| Formula | Space group | System | Functional | Remark | Result |
|---|---|---|---|---|---|
| HfSiO4 | I41/amd | vacancy of O, charge -1, spin 1/2, about Cs symmetry, nucleus: Hf with 7 O at 2.11 to 2.26 Å, 3.36 Å from the atom with the most spin | PBEsol on HSE06 geometries | hardly checked against measurements for such a metal; this charge is never the stable one; the orbital term is left out, and may be large; the isotropic part lacks core polarization | isotropic ¹⁷⁷Hf hyperfine coupling a 70.7 MHz; axial ¹⁷⁷Hf hyperfine coupling b (A∥ = a + 2b) 9.21 MHz |
| zinc-blende GaAs | F-43m | Se on As's site, charge +1, no free-carrier scattering, 1e20 defects/cm³ | HSE06 (partly with r2SCAN force constants) + T-matrix and Boltzmann transport | the same calculation in r2SCAN missed its lab check on dopants that give free carriers; the defect's scattering is probably a little low | mean phonon-defect scattering rate (0.5 THz) 0.0023 ns⁻¹; mean phonon-defect scattering rate (1 THz) 0.051 ns⁻¹; mean phonon-defect scattering rate (1.5 THz) 0.57 ns⁻¹; mean phonon-defect scattering rate (2 THz) 4.5 ns⁻¹; mean phonon-defect scattering rate (3 THz) 6.5 ns⁻¹; mean phonon-defect scattering rate (4 THz) 4.8 ns⁻¹ |
| bare TiN(100) | - | tetrakis(dimethylamido)hafnium adsorbed on a full inhibitor layer of aniline (bound by aniline → C6H6N* + ½ H2; 4.5 per nm²), 1.78 nm² cell, gas at 10 Pa | transition-state theory on r2SCAN+rVV10 | not checked against measurements; its electronic state is in doubt; with estimated vibrations | log10 of the equilibrium fractional coverage by the intact molecule, ignoring reactions (250 °C) -9.5 |
| indium gallium zinc oxide | P2/m, monoclinic | Se_{O} defect, ordered-cation cell, O site, neighbours 1 Ga + 3 In, d_avg = 2.15 Å, M = 0 μB (q = +6), M = 1 μB (q = +5), metastable at q = +6 | DFT (r2SCAN) | it has rearranged away from the named sites; the same atoms are lower as another defect; one charge is never the lowest (negative U); an unsure charge correction; one vibration describes it poorly; one charge would lose its carrier to a band; such barriers missed their lab check, and real ones can be far lower | classical capture barrier from the configuration-coordinate curves (hole capture at charge +5) 0.95 eV |
| bare W(110) vs. amorphous Si3N4, NH2 and NH densities 4.3 and 4.3 nm⁻² | - | initial uptake of HfCl4 after the inhibitor butanoic acid (100 Pa; a layer with a one-molecule gap in each cell wherever it stays), under 10 Pa of precursor | transition-state theory on r2SCAN+rVV10 (no better than guessing on published processes) | this method missed its lab check on sticking probabilities; first steps on ideal surfaces, not a film's selectivity; one patch of a glass that a learned potential made; the slab has a lower form; this approach missed its lab check on selectivity; uptake on W(110) is rough | log10 of the uptake rate on W(110) over that on Si3N4 (150 °C) 0.0; log10 of the uptake rate on W(110) over that on Si3N4 (350 °C) 5.5 |
| the gas-phase dissociative electron attachment e⁻ + ZnCl(iPr-amd) → ZnCl + iPr-amd⁻ | - | iPr-amd: N,N'-diisopropylacetamidinato | PBE0-D3(BJ)//ωB97X-D3(BJ) | not checked against measurements | thermochemical threshold energy at 0 K 1.90 eV |
| gaseous InMe2(NMe2) | - | name: (dimethylamido)dimethylindium | B2GP-PLYP-D3(BJ)//ωB97X-D3(BJ) | not checked against measurements | vertical ionization energy 7.47 eV; adiabatic ionization energy 6.95 eV; adiabatic electron affinity 0.26 eV; anion vertical detachment energy 1.00 eV |
| a-SiN:H with 20 at.% H (Si44N62H26 model) | - | reaction Si-H + H2O → Si-OH + H2 of one molecule with one Si-H bond, at one Si–H bond of length 1.49 Å chosen for a low saddle-point energy, with nearest neighbours 1 H and 3 N for the attacked atom and 1 Si for the leaving atom | transition-state theory on r2SCAN+rVV10 | not checked against measurements; the glass is a bond-switching model; no tunnelling or back reaction | log10 of the prefactor in s⁻¹ (including the zero-point term, 25 °C) 14.8; log10 of the rate constant in s⁻¹ (once the molecule is beside the bond, 400 °C) 9.8; log10 of the rate per bond in s⁻¹ (in equilibrium with the gas at 1 bar, 400 °C) 0.4; log10 of the prefactor in s⁻¹ (including the zero-point term, 400 °C) 13.5; log10 of the rate constant in s⁻¹ (once the molecule is beside the bond, 900 °C) 10.9; log10 of the rate per bond in s⁻¹ (in equilibrium with the gas at 1 bar, 900 °C) 2.4 |
| clean Co(0001) | - | Hf atom (bonded to 4 Cl, and to 3 Co of the surface) of intact adsorbed HfCl4, surface concentration Γ = 1.19 nm⁻² | RPBE ΔSCF on r2SCAN+rVV10 geometries | not checked against measurements; about the mean of a spin-split line; less sure for a transition metal in a compound | core-level Hf 4f7/2 binding-energy shift (relative to Hf bonded to 4 Cl in gaseous HfCl4, after adding the adsorbate-free surface's work function) -3.64 eV |
| a-InGaZnO (In:Ga:Zn = 4:1:1) | - | O atom (bonded to 2 In and 1 Ga; 1.84 Å from the defect) at an O vacancy holding two H (charge +2; as one H on metal and a hydroxyl; the missing O was bonded to 3 In and 1 Ga; nearest metals In at 2.2 Å, In at 2.2 Å, In at 2.3 Å, Ga at 2.4 Å and In at 3.1 Å) | DFT (r2SCAN) | not checked against measurements; a learned potential made the glass; without the cell's charged background, about 0.2 eV higher per unit of positive charge; with the core hole its sign may differ | initial-state O 1s binding-energy shift (relative to its element's mean in the defect-free film) 0.37 eV; initial-state O 1s binding-energy shift (relative to the same atom without the defect) 0.32 eV |
| HfO2 on (110) GaAs | - | O atom (bonded to 1 Ga at 1.97 Å and 2 Hf at 2.05 to 2.08 Å; 0.6 Å into the amorphous HfO2 from the interface) in a stack | r2SCAN ΔSCF on HSE06 geometries | atoms' shifts narrowly missed their lab check; one small model of the interface | core-level O 1s binding-energy shift (relative to the mean line inside the amorphous HfO2) -0.15 eV |
| a-InGaZnO (In:Ga:Zn = 1:3:2) | - | O vacancy holding one H (charge 0; as H on metal; the missing O was bonded to 1 In and 3 Ga; nearest metals Ga at 1.7 Å, In at 2.2 Å, Ga at 2.3 Å, Ga at 2.4 Å and Ga at 3.0 Å) | LAK on r2SCAN geometries | not checked against measurements; a learned potential made the glass; this form is never the stable one in HSE06 | standard deviation of the whole ESR pattern from In, Ga and H hyperfine splittings 164.7 mT; standard deviation of the whole ESR pattern from In, Ga and H hyperfine splittings (without the nucleus that adds most) 64.5 mT; participation ratio of the spin (as a share of a cell of about 170 atoms) 0.048 |